First-principles data

compound, symmetry, case, theory, remark, result
MnNi7, Fm-3m, -, r²SCAN, -, largest local moment 3.51 μB; magnetic polarization J 1.16 T; modulus of the electron spin polarization P(EF) 67 %; FM stabilisation energy against the most favourable competing order 87 meV per magnetic atom
Na2VO3, C2/c, -, r²SCAN, -, G-modulus 64 GPa; elastic modulus 159 GPa
PrRe2Si2, Imma, -, r²SCAN, -, logarithmic moment ω_log of the Eliashberg spectral function at the r2SCAN level 18.4 meV; λep⟨(ħω)²⟩ with the r²SCAN functional 156 meV²
Nb6FeAl, Pm-3, -, r²SCAN, -, bulk elastic modulus 170 GPa
Gd2MoO6, C2/c, -, r²SCAN, the magnetic order is undecided, net spin moment 0.00 μB/atom
Ba3SrMg4F16, Cm, "temperature: 300, mass of: Sr, mass: 137.3", "Boltzmann equation in r²SCAN, with Sr's mass set to 137.3", -, average frequency-normalised phonon broadening at 300 K from Boltzmann transport in r2SCAN with a modified mass for one element 8.10 %
BaGa2As2, P2_1/c, -, HSE, -, E_f -0.77 eV atom⁻¹
Zn4OSe3, P-43m, -, r²SCAN, -, calculated density 5.47 g/cm³; formation energy ΔEcp relative to the most competing phases 123 meV/atom; cohesive energy (E_coh) 2.96 eV atom⁻¹
CaSnO3, R-3, "temperature: 300, mass of: Sn, mass: 72.6", "Boltzmann equation in the hybrid HSE06, with Sn's mass set to 72.6", -, "relative coherence contribution to the lattice thermal conductivity at 300 K (BTE, HSE06, mass of one element modified) 2.63 %; 4ph share of the total scattering rate of heat-carrying phonons at 300 K (HSE06 phonon BTE, mass substitution on one element) 3.5 %; MFP above which phonons carry half of the heat at 300 K (HSE06 Boltzmann transport, mass of one element altered) 62.1 nm; a-axis phonon thermal conductivity κph at T = 300 K from HSE06 Boltzmann transport with one element's mass artificially changed 13.65 W m-1 K-1; b-axis lattice thermal conductivity κ_lat at 300 K with mass substitution on one element (HSE06, phonon BTE) 13.65 W m-1 K-1; HSE06 phonon thermal conductivity in the c direction at 300 K from the Boltzmann transport equation with the mass of one atomic species changed 9.59 W m-1 K-1"
TiNb3C4, Cmmm, -, "phonons alone in r²SCAN, at 300 K", -, "electron λ_mfp (300 K, r2SCAN, any SOC correction applied) 4.0 nm; resistivity due to electron-phonon scattering at 300 K 22.16 μΩ cm"
orthorhombic perovskite LaTmO3, -, -, Boltzmann equation in the hybrid HSE06, -, "relative coherence contribution to the lattice thermal conductivity at 300 K (BTE, HSE06) 21.70 %; ratio of maximum to minimum directional lattice thermal conductivity at 300 K from the Boltzmann transport equation with HSE06 1.05; lowest principal lattice thermal conductivity (LTC) at 300 K from an HSE06 phonon BTE calculation 2.22 W m-1 K-1; mode-averaged relative phonon linewidth ⟨Γ/ω⟩ (HSE06 + BTE, 300 K) 5.28 %; directionally averaged HSE06 κL at 300 K 2.29 W m-1 K-1"
ScVB4, P6/mmm, (10-13) face, r²SCAN, -, WF 3.97 eV
Ti2CrB2, P4/mbm, -, r²SCAN, -, E_f -0.67 eV atom⁻¹
chalcopyrite BeSnP2, -, temperature: 300, Boltzmann equation in PBEsol, -, "directionally averaged lattice thermal conductivity κl at 300 K from the phonon BTE with PBEsol force constants 31.17 W m-1 K-1; PBEsol Boltzmann-transport lattice thermal conductivity κl along the lowest-κ direction at 300 K 29.29 W m-1 K-1; PBEsol-BTE phonon thermal conductivity anisotropy factor (maximum/minimum) at T = 300 K 1.10; mean frequency-normalised phonon broadening at 300 K from Boltzmann transport with the PBEsol functional 0.30 %; coherence fraction κC/κL at 300 K (PBEsol, BTE) 0.00 %"
La3Cu2In3, Cmcm, -, r²SCAN, -, G-modulus 23 GPa; elastic modulus 62 GPa
MgHfN2, I4_1/amd, -, "PBEsol, with the gap widened to HSE06's", -, electronic dielectric constant with a scissor shift to the HSE06 band gap 7.1; static dielectric constant with the band gap corrected to the HSE06 value 45.8